According to DFT-r2SCAN, KRb5Ag2Br4 [C2/m] has an elastic Debye temperature of 128.9 K.
According to DFT-HSE06, CsRb3Gd4S8 [R-3m] has an elastic Debye temperature of 258.1 K.
At the HISS level, Zr2NbCo2 [Immm] shows an elastic Debye temperature of 314.6 K.
At the DFT-PBEsol level, CsKGe2Sb2 [P3m1] shows an elastic Debye temperature of 194.1 K.
According to DFT-r2SCAN, AlSe2 [P1] (in the GaSe2 lattice) has an elastic Debye temperature of 221.5 K.
According to DFT (LDA), Mg5ZnSSe5 [R3] has an elastic Debye temperature of 248.6 K.
According to DFT-HSE06, CaCu2Ga [R-3m] (on the lattice of CaCu2Al) has an elastic Debye temperature of 302.1 K.
At the HSEsol level, ZrCoNiCu [Pmmm] shows an elastic Debye temperature of 444.6 K.
According to DFT-PBEsol, Nb8Ni3Ru [C2/m] has an elastic Debye temperature of 317.5 K.
According to DFT-PBEsol, Hf4IrZn3 [Pmmm] has an elastic Debye temperature of 226.2 K.
According to DFT-PBEsol, BaCaMo2O8 [I-4] has an elastic Debye temperature of 330.5 K.
At the DFT-HSE06 level, Nb2IrAl5 [C2/m] shows an elastic Debye temperature of 363.6 K.